When the tetragonal FeNi$_{3}$(100) surface [I4/mmm] (3.5 Å thick) is calculated with PBEsol, the density of states within about 0.2 eV of the Fermi level is 1.196 states/eV per atom, the spin polarisation near the Fermi level is -67.81 % and the largest spin moment on one atom is 2.958 μB. When monoclinic Al$_{3}$GaIn$_{4}$N$_{8}$ [Pm] is calculated with LDA, the hole mass (harmonic mean over directions) is 0.470 m_e and the energy of mixing from InGaN2 and InAlN2 in the Pm structure is -3.433 meV/atom. When the fluorite-type CoSi$_{2}$(111) surface (12.3 Å thick) is calculated with LDA, the density of states within about 0.2 eV of the Fermi level is 0.517 states/eV per atom. When the trigonal Al$_{2}$As$_{3}$In(11$\bar{2}$0) surface [P3m1] (6.2 Å thick) is calculated with HSE06@PBE, the electron affinity is 4.58 eV. When the chalcopyrite As$_{2}$CdGe(110) surface (8.4 Å thick) is calculated with LDA, the ionization energy is 5.03 eV. We ran GFN1-xTB (tight binding) on trigonal Pt$_{5}$S$_{2}$Se$_{8}$ [P$\bar{3}$m1] and found that its density of states within about 0.4 eV of the Fermi level is 0.323 states/eV per atom. When the C40 Si$_{2}$W(0001) surface (4.4 Å thick) is calculated with SevenNet-0 (machine-learned potential), the surface energy is 1.35 J/m². We ran PBEsol on a neutral niobium-on-tantalum antisite (Nb$_{\mathrm{Ta}}$) in hexagonal C$_{2}$NbTa [P$\bar{6}$m2] (32-atom cell, chemical potentials of the pure elements) and found that its formation energy is 0.00 eV. We ran LDA on the (11-20) surface of KNaGe7 [P3m1] (6.3 Å film) and found that its work function is 2.75 eV. When monoclinic Ge$_{2}$Sn [C2/m] is calculated with PBEsol, the theoretical band gap is 0.00 eV. When the orthorhombic Ag$_{2}$O$_{2}$Pd(100) surface [Immm] (10.7 Å thick) is calculated with LDA, the work function is 5.27 eV. When Mg2ZnO3 [I4/mmm] is calculated with PBEsol, the theoretical band gap is 2.35 eV. When the cubic AlPdScZn(110) surface [F$\bar{4}$3m] (9.0 Å thick) is calculated with PBE, the theoretical band gap is 0.00 eV. When Lu3YO6 [Pm] is calculated with SevenNet-l3i5+D3(BJ) (machine-learned potential), the formation energy is -3.68 eV per atom. We ran vdW-DF-C09 on the monoclinic CdO$_{3}$Sn$_{2}$(100) surface [C2/m] (4.6 Å thick) and found that its theoretical band gap is 0.97 eV. We ran HSEsol on the rhombohedral Rh$_{2}$S$_{3}$(0001) surface [R$\bar{3}$c] (10.6 Å thick) and found that its electron affinity is 4.81 eV.